Simulation summary

crystal	symmetry	case	theory	result
TiSn3S7Se	R3m	-	MVS	electron effective mass m* 0.69 mₑ
tetragonal WCoPt2	I4/mmm, no. 139	spins alternating (001) planes	GGA-PBEsol	density of states within about 0.4 eV of the Fermi energy 1.132 states/eV per atom; largest single-site spin moment (m_max) 0.002 Bohr magnetons; E − E(FM start) 3.62 meV per Co atom
cubic TaMo15	Pm-3m, no. 221	+1% biaxial strain in the (001) plane	GGA-PBEsol	volume per atom 15.6 Å³/atom
tetragonal InAlPAs	I41md, no. 109	-	MS2	density of states within about 0.2 eV of the Fermi energy 0.305 states/eV per atom